Simulation summary

r²SCAN+rVV10 predicts that sphalerite-type ZnO with Ge occupying 4.17% of the cation sublattice and compensating vacancies occupying 4.17% of it (fully relaxed, single Zn44Ge2O48 SQS) has a mean atomic charge of Ge from Bader analysis of 2.41 e, a mean atomic charge of Zn from Bader analysis of 1.28 e and a mean atomic charge of O from Bader analysis of -1.28 e. r²SCAN+rVV10 gives one Cd atom on free-standing monolayer 1T-HfSe2 with one Se vacancy in the upper face (remark: this method missed its lab check) an E_ads at the most favorable site, referenced to the isolated atom, positive for binding of 1.32 eV, an E_TS (through-sheet penetration, free atom = 0) of 1.53 eV, an energy change on moving one Cd atom from the bulk to its most stable site of 0.01 eV, an energy of the penetration transition state referenced to bulk Cd of 2.86 eV, an energy of the lowest-energy site referenced to the adatom on the pristine sheet of -1.06 eV and an energy change from an adatom on the pristine sheet to the transition state for crossing the sheet of 1.79 eV. HISS gives As on C's site next to interstitial H in C (Fd-3m) (net spin 1 μB at charge +1 and 0 μB at charge 0, in a metastable form at charge 0) (remark: the pair isn't bound at some charges; such values missed their lab check) an emission FWHM at 0 K for electron capture in charge state +1 of 0.40 eV and a photoluminescence linewidth at 0 K for recombination of a valence-band hole with the defect in charge state 0 of 0.31 eV. r²SCAN with half a core hole predicts that an O atom (neighbours Ga at 1.86 Å (which has 4 O), Ga at 1.86 Å (5 O), Zn at 1.93 Å (4 O)) in a-InGaZnO4 obtained at a quenching rate of 3 K ps⁻¹ (undefected host, quenched structure no. 6, broadening width 1 eV, energies corrected to reproduce the experimental peak in ZnO) (remark: such values missed their lab check; a learned potential made the glass) has an O K-edge absorption onset at a cross section of 0.25 Mb of 532.67 eV, a centre of gravity of the oxygen K-edge X-ray absorption spectrum over 528–548 eV of 539.38 eV, an energy of the 1st of 3 peaks in the oxygen K-edge X-ray absorption spectrum of 536.1 eV, an O K-edge XAS peak position (peak 2 of 3) of 537.9 eV and an oxygen K-edge NEXAFS peak position (3rd peak out of 3) of 542.3 eV. r2SCAN predicts that Ru (Fm-3m) (in compression along [110], other stresses relaxed) (remark: past the first instability in r2SCAN) has a transverse strain perpendicular to the loading direction and to [001] at 8% compressive strain of 0.1 %, a transverse strain perpendicular to the loading direction and to [001] at 10% compressive strain of 0.2 %, a transverse strain perpendicular to the loading direction and to [001] at 12% compressive strain of 0.5 %, a transverse strain perpendicular to the loading direction and to [001] at 14% compressive strain of 1.0 %, a transverse strain perpendicular to the loading direction and to [001] at 14.7% compressive strain of 1.3 % and a transverse strain perpendicular to the loading direction and to [001] at 15.4% compressive strain of 1.5 %. r²SCAN+rVV10 on rev-vdW-DF2 geometries gives an ordered monolayer of the carboxylic acid C12H22O2 (R-COOH → RCOO* + ½ H2, R = undec-10-enyl) on Co(0001) (clean surface) (remark: not checked against measurements; a small difference, which magnifies errors) a differential reaction energy per molecule from 3.81 to 4.76 molecules/nm² (negative = favorable) of -1.9 eV and a differential reaction energy per molecule from 4.76 to 5.44 molecules/nm² (negative = favorable) of -1.8 eV. TASK on r²SCAN geometries gives hexagonal SiC (4H, P6₃mc) with 1.3×10²¹ Zn atoms/cm³ occupying 2.78% of the Si positions (neutral dopant in a periodic supercell, hexagonal site with 4 C neighbors, undoped r2SCAN lattice parameters, 3m site symmetry, without SOC) (remark: not checked against measurements; another form is close in energy, and other methods may prefer it; its carriers are neither clearly free nor bound; the valence band edge is ill-defined) a calculated ⟨E⟩ − E_v of the minority-spin impurity band in the bandgap of 0.44 eV, a calculated lower edge of the minority-spin impurity band in the gap relative to the VBM of 0.22 eV, a calculated top of the minority-spin in-gap impurity band relative to the VBM of 0.74 eV, a percentage occupancy of the spin-down (minority) impurity band in the gap of 6 %, a percentage zinc character of the dopant-induced in-gap band in the minority spin channel of 17 % and a fraction of the minority-spin in-gap impurity band localized on the nearest neighbors of Zn of 39 %. PBEsol predicts that interstitial cobalt (Co_i) in hafnium silicate (I41/amd) (in the most stable geometry along its diffusion pathway) (remark: a rival form or path lies close; the supercell may bias an open shell's anisotropy; not checked against measurements) has a lowest principal elastic dipole moment at charge 0 (positive sign: defect expands the lattice) of 4.8 eV, a middle principal value of the elastic dipole tensor P_ij at q = 0 (positive = expands the crystal) of 7.8 eV and a largest eigenvalue of the defect force-dipole tensor at charge 0 (positive when the defect expands the lattice) of 14.6 eV. ωB97M-V/C-PCM//B3LYP-D4 predicts that HCl-induced splitting of AlCl2(H2O)-AsH2 (AlAs model cluster) at its Al–As bond under aqueous conditions (3 more waters included explicitly, 1 mol dm⁻³ etchant with its components already associated, metal first takes up the new ligand) (remark: this method missed its lab check; the vibrations don't confirm a saddle; includes the metal's uptake of water; the metal may hold too few waters) has a ΔG(TS3, Al–As cleavage) vs. separated reactants at 25 °C of -75.3 kJ/mol. HSE06-D3(BJ)//r²SCAN+rVV10 predicts that the etch step (*N)SiF3 + COF2(g) → *N(COF) + SiF4(g) (COF2 breaking the last Si-N back bond; once the site has reacted with 2 HF) on β-Si3N4(0001) with 6.0 × 10¹⁴ F/cm² and 6.0 × 10¹⁴ NH/cm² (1.50 nm² surface cell) (remark: r2SCAN+rVV10 missed its lab check on barriers) has an activation energy from the adsorbed state of 2.87 eV, a saddle-point energy relative to the separated-reactant asymptote of 2.54 eV, an activation energy of the reverse reaction starting from the adsorbed products of 3.60 eV and a ΔE_overall (maximum of later-state minus earlier-state energy, incl. desorption) of 2.87 eV. r²SCAN+rVV10 gives initially unpassivated silver (111) surface with fluorine adsorbed to an areal density of 13.9 atoms/nm² (0.86 nm² surface cell) (remark: a rebuilt layer, which a real surface needn't reach; this method missed its lab check on level shifts) a work function Φ of 5.57 eV and a change in work function from the unmodified surface of 1.07 eV. r²SCAN+rVV10 gives Al substituted for Si at the coincidence interface of bilayer graphene on Pnma NiSi(010) (solute on the most compressed Si site, 1.13 nm² per solute atom, 4:21 surface-cell match, 12.6° rotation, graphene strain 2.4% and 1%) (remark: not checked against measurements; an idealized interface, with no sites tried inside the graphene) an energy of the segregated solute minus that of the solute on a substitutional site in bulk NiSi of 0.08 eV. r²SCAN+rVV10 gives an unsupported (001) nanosheet comprising 6 cationic layers of orthorhombic Pca21-ZrO2 (polar axis [001], 1×2 slab with 2 OH⁻ added to the positively poled face and 2 H⁺ to the negatively poled face, 2 Zr replaced by Sm and 1 O removed per 53 Å² cell, Sm in the outermost cation layer of the negatively poled face) (remark: not checked against measurements) a mean Δ bond vector, doped vs undoped, cation layer 1 from the positive end of the polarization of 0.01 angstrom, a mean Δ bond vector, doped vs undoped, cation layer 2 from the positive end of the polarization of 0.01 angstrom, a mean Δ bond vector, doped vs undoped, cation layer 3 from the positive end of the polarization of 0.02 angstrom, a mean Δ bond vector, doped vs undoped, cation layer 4 from the positive end of the polarization of 0.07 angstrom, a mean Δ bond vector, doped vs undoped, cation layer 5 from the positive end of the polarization of 0.23 angstrom and a mean Δ bond vector, doped vs undoped, cation layer 6 from the positive end of the polarization of 0.77 angstrom. r2SCAN gives Gd on Hf's site in HfO2 (P42/nmc) an off-center distance of the Gd dopant, charge state +1 of 0.11 angstrom. B2GP-PLYP-D3(BJ)//ωB97X-D3(BJ) gives the gas-phase dissociative ionization e⁻ + Mg(tBu)2 → Mg(tBu) + tBu⁺ + 2 e⁻ (remark: not checked against measurements) a thermochemical reaction threshold ΔE(0 K) of 8.61 eV. HSE06 ΔSCF on r²SCAN+rVV10 geometries gives a C atom (in C6H18N3Zr; bonded to 3 H and N; C-N 1.47 Å; one of 5 alike) of reacted Zr(NMe2)4 (split into C6H18N3Zr (on O and Zr) and C2H6N (on Zr)) on clean m-ZrO2(-111) (at a coverage of 0.75/nm²) (remark: not checked against measurements; other products may be lower) a C 1s core-level shift (CLS) vs. gas-phase Zr(NMe2)4 C bonded to 3 H and N, mean of 8 alike atoms of -0.34 eV. HSE06 on r²SCAN geometries predicts that an O atom (bonded to 2 In and 2 Zn; 3.62 Å from the defect) at interstitial H (charge +1; as a hydroxyl; nearest metals Zn at 2.3 Å, Zn at 2.4 Å, Zn at 2.5 Å, In at 2.6 Å and Zn at 2.7 Å) in amorphous In-Zn oxide (In:Zn = 1:2) (remark: such values missed their lab check; a learned potential made the glass; includes a lasting rearrangement of the glass) has a C_Q(¹⁷O) of -3.46 MHz. ωB97M-V/SMD//B3LYP-D4 gives Si-O scission by H3PO4(aq) in SiF3-OGa(OH)2(H2O) (Ga silicate cluster) (3 additional explicit water molecules, 1 M etchant, associative mechanism) (remark: this method missed its lab check; includes the metal's uptake of water; the metal may hold too few waters; forms with a further bridge, which can be much lower, were left out) an E_el(INT3, adduct) − E_el(separated reactants) of -109.5 kJ/mol, an E(TS4) − E(separated reactants), 2 H transfers of -99.9 kJ/mol, a ΔE_el for separated reactants → Int4 (adduct) of -113.3 kJ/mol, an electronic energy of the fifth saddle point (breaking of the silicon–oxygen bond) measured from the separated-reactant limit of -68.0 kJ/mol and a product complex (PC) electronic energy relative to infinitely separated reactants of -100.3 kJ/mol. r²SCAN+rVV10 gives a wurtzite Al0.86B0.14N(0001) capacitor with N-terminated WN(0001) electrodes under short-circuit boundary conditions (8 cation planes thick, ordered alloy with zigzag chains of the rarer cation, NiAs-type WN strained to fit the film, abrupt single-domain model, at the interface that the polarization points away from) (remark: not checked against measurements; the electrode is strained by up to 5.5%; an electrode reconstructed) an interplanar distance from the film's interfacial cation layer to the nearest electrode plane of 2.04 angstrom, a buckling of the interfacial electrode plane of 0.19 angstrom, a net Bader charge on the half of the electrode adjacent to the interface of -2.85 e/nm², an average Bader charge per N atom in the film's outermost N layer of -1.64 e and a height of the film's outermost N atom relative to its last cation plane of 0.63 angstrom. r²SCAN+rVV10 predicts that Y-doped layered hexagonal AlN (8.33% of cation sites, layers held flat) (lattice-matched in plane to wurtzite (0001), biaxially strained by -2%, one SQS supercell (Al44Y4N48)) (remark: not checked against measurements) has a relative energy (wurtzite film = 0) of 567.6 meV per formula unit. LC-ωPBE-D3(BJ)/SMD//B3LYP-D4 gives H3PO4-induced splitting of Si(OH)3-OSiH3 (SiO2 model cluster) at its Si–O bond under aqueous conditions (3 additional explicit water molecules, 1 M etchant, associative mechanism) (remark: this method missed its lab check) a free energy of the pre-reaction complex with respect to the isolated reactants at 25 °C of 16.5 kJ/mol. PBEsol predicts that N diffusion along the coincidence interface of Mo(110) with β-Si3N4(0001) (matched at 15:2 surface cells, rotated by 19.5°, Si3N4 strained by 3.6% and 1.5%) (remark: the same calculation in r2SCAN missed its lab check; an idealized interface) has a segregation energy referenced to the solute's lowest-energy site in bulk Mo (negative values favor segregation) of -1.94 eV. HSE06 ΔSCF on r²SCAN+rVV10 geometries predicts that a Cl atom (bonded to Si of the surface) of reacted HCl (split into Cl (on Si) and H (on Si)) on bare Si(111), with adatoms and rest atoms (2×2) (coverage 0.65 per nm²) (remark: not checked against measurements; the real surface's full reconstruction is left out; other products may be lower) has a Cl 2p3/2 XPS chemical shift referenced to the Cl atom bonded to H in the free HCl molecule of -3.68 eV. LAK on r²SCAN geometries predicts that an O atom (bonded to 4 In; 3.16 Å from the defect) at an O vacancy (charge +2; the missing O was bonded to 3 In; nearest metals In at 2.3 Å, In at 2.4 Å, In at 2.8 Å, In at 3.6 Å and In at 3.6 Å) in a-In–Ga–Zn–O with cation ratio In:Ga:Zn = 4:1:1 (remark: such values missed their lab check; a learned potential made the glass; includes a lasting rearrangement of the glass) has a C_Q(¹⁷O) of 2.13 MHz. harmonic transition-state theory on optB88-vdW//rev-vdW-DF2 gives the MoF5* + Si* → MoF4* + SiF* step on Mo/Si-terminated MoSi2(110) (tetragonal phase) (remark: the same calculation in rev-vdW-DF2 missed its lab check on barriers; a much lower path may exist) a log10 of the forward rate constant in s⁻¹ at 200 °C, per site at unit coverages of 1.0, a log10 of the forward rate constant in s⁻¹ at 300 °C, per site at unit coverages of 3.1, a log10 of the forward rate constant in s⁻¹ at 400 °C, per site at unit coverages of 4.6 and a 300 °C reverse rate constant per site at unit coverages, log10(k/s⁻¹) of -4.1. RPBE on r²SCAN geometries predicts that Ni impurity in niobium disilicide (P6222) (chemical potentials bounded by the elemental phases or spontaneous vacancy formation, competing compounds not considered) (remark: the same calculation in r2SCAN missed its lab check) has an equilibrium activation energy for diffusion by the Si vacancy mechanism, relative to its most stable site (Nb-rich limit) of 2.22 eV and an activation energy for Si-vacancy-mediated diffusion at equilibrium under Si-rich conditions, referenced to the most stable site of 3.18 eV. vdW-DF2 gives NH2 on clean TaC(100) (coverage 0.78 × 10¹⁴ cm⁻², molecular state) (remark: the same calculation in r2SCAN+rVV10 missed its lab check) an E_slab+ads − E_slab − E_ads,free of -3.01 eV. r²SCAN + Landauer transport gives the hcp Ru(0001) / AlNi-terminated Cmmm Ni5Al3(001) junction (listed from the bottom up, matched at 15:4 surface cells, strained by up to 2.7%, each crystal's close-packed rows turned from the last one's by 14°) (remark: this method missed its lab check on sharp joins of pure metals; an idealized interface; it has moments that may be an artifact) an area-normalized resistance of 1.93 fΩ m², a mean electron reflectance for upward incidence from the lower Ru of 80.1 %, a mean R for electrons entering the interface from the upper Ni5Al3 of 49.2 % and a ballistic Landauer conductance per unit area of 0.3346 ×10¹⁵ S/m². RPBE ΔSCF on r²SCAN+rVV10 geometries gives a C atom (bonded to 3 H and N; one of 2 alike) of intact adsorbed SiH3(NMe2) on clean CoSi2(111) surface with Si–Co–Si trilayer termination (at a coverage of 0.91/nm²) (remark: its lab check passed, but had no case like this; at best metastable, as a reacted form is lower) a C 1s BE (vs. E_F, one-point calibration to experiment) of 285.78 eV. r2SCAN gives the 10 O atoms (those within 4 Å of the defect) at interstitial H (charge -1; as H on metal; nearest metals Ga at 1.6 Å, Zn at 2.9 Å, Zn at 3.1 Å, Ga at 3.2 Å and Zn at 3.4 Å) in amorphous Ga-Zn oxide (Ga:Zn = 1:2) (remark: not checked against measurements; a learned potential made the glass; usually not the lowest form at this charge; without the cell's charged background, about 0.2 eV higher per unit of positive charge) a mean O 1s binding energy shift in the initial-state approximation, relative to the same atoms without the defect of -0.12 eV. r2SCAN predicts that a Ga atom (bonded to 4 O; 4.00 Å from the defect) at an O vacancy holding one H (charge +1; as H on metal; the missing O was bonded to 2 Ga and 2 Zn; nearest metals Ga at 2.2 Å, Zn at 2.4 Å, Ga at 2.4 Å, Zn at 2.6 Å and Ga at 3.5 Å) in amorphous Ga-Zn oxide (Ga:Zn = 2:1) (remark: not checked against measurements; a learned potential made the glass; without the cell's charged background, about 0.2 eV higher per unit of positive charge; with the core hole its sign may differ) has an initial-state chemical shift of the Ga 1s binding energy from its mean in the defect-free film of -0.27 eV and a defect-induced initial-state shift in the Ga 1s binding energy of the same atom of 0.05 eV. HSE06 gives palladium incorporated on the gallium sublattice (PdGa) in β-gallium oxide (Ga site with 6 O ligands, mean bond length 2.00 Å, net spin moment 0 μB when the charge is +1 and 1 μB when it is 0) a (0/+) charge transition level above the VBM of 2.42 eV and a (0/+) charge transition level below the CBM of 1.79 eV.